We ran HSE06 on indium vacancy with incorporated hydrogen near the interface between amorphous HfO2 and the amorphous In2O3 beneath it (at a depth of 3.0 Å in amorphous In2O3 from interface 1) (remark: one site in one model; a metastable level; the glass itself may hold the carrier; includes a wider rearrangement of the stack; a broken-symmetry spin state; its depth differs with its charge; this method missed its lab check) and found that its (+4/+3) charge transition level above the VBM of amorphous In2O3 is 1.40 eV and its (+3/+2) charge transition level above the VBM of amorphous In2O3 is 0.93 eV.

When w-ZnO:Cd with Cd at 8.33% of cation sites (fully relaxed, one Zn44Cd4O48 SQS, uniform switching through the layered hexagonal (P6_3/mmc) structure) is calculated with PBEsol (remark: the same calculation in r2SCAN+rVV10 missed its lab check; real films switch at far lower fields), the intrinsic coercive field for forward switching, from the steepest slope of the energy path is 19.1 MV/cm and the intrinsic coercive field for backward switching, from the steepest slope of the energy path is 18.5 MV/cm.

When the transition state in the aqueous oxidation of the Si-Si bond of SiH(GeH3)2-SiH3 (a cluster model of SiGe) by peracetic acid (3 further explicit waters, etchant at 1 mol/L, one-step oxidation; at this point: 2 Si-O bonds form, Si-Si breaks, O-O breaks and 2 H transfers) is calculated with ωB97M-V/SMD//B3LYP-D4, the WBI of the Si–Si bond to the leaving group is 0.76, the IAO net charge q(Si) of the central atom is 0.07 e, the net atomic charge of the leaving Si from IAO population analysis is 0.64 e and the Wiberg bond order of the Si–O bond being formed is 0.14.

When one N atom replacing one O atom in a-InGaZnO4 at a reduced density of 5.24 g/cm³ (on a threefold-coordinated O site with Ga (1.82, 1.89 Å) and Zn (2.03 Å) neighbors in the pristine host) is calculated with r2SCAN (remark: a learned potential made the glass; not checked against measurements, and a related check on crystals missed; a single hole may be bound too weakly; one site in one model; the holes would rather be in the valence band), the effective correlation energy U is 0.84 eV.

We ran DD-r²SCAN on Cl on C's site next to a vacancy of C in 4H-SiC (space group P63mc) (on the hexagonal site of C and the hexagonal site of C, net spin 1 μB at charge +2 and 0 μB at charge +1, in a metastable form at charge +2) (remark: such values missed their lab check) and found that its photon energy of vertical emission on electron capture at charge +2, if radiative is 1.51 eV, its E_abs for electron photoemission to the conduction band from q = +1 (vertical) is 2.59 eV, its classical (Franck-Condon) emission energy for radiative hole capture at charge +1 is 0.91 eV and its E_abs for hole photoemission to the valence band from q = +2 (vertical) is 1.99 eV.

We ran PBEsol on tetragonal (P42/nmc) HfO2 (clamped to the polar phase's (001) plane at 0% biaxial strain, in its own lowest orientation) (remark: the same calculation in r2SCAN+rVV10 missed its lab check) and found that its ΔE relative to the polar Pca2_1 film is 80.2 meV per formula unit.

We ran ωB97M-V//ωB97X-D3(BJ) on the gas-phase dissociative ionization e⁻ + IrCp(OH2) → IrCp⁺ + H2O + 2 e⁻ (remark: not checked against measurements; a ground state's spin is unsure) and found that its thermodynamic threshold (T = 0 K) is 7.30 eV.

We ran optB88-vdW//rev-vdW-DF2 on the surface reaction Al(CH3)Cl_ads → Al(CH3)_ads + Cl_ads on CoAl(110), Al/Co termination (remark: this method puts whole depositions too far uphill) and found that its energy of reaction with all species adsorbed separately is -0.24 eV.